compound & space group & functional & density [g/cm³] & energy above competing phases [meV/atom] & cohesive energy [eV/atom] & states at Fermi level [per eV per atom] \\
\hline
La2SbN & P4/nmm & r2SCAN+rVV10 & 6.40 & -39 & 5.62 & 0.05 \\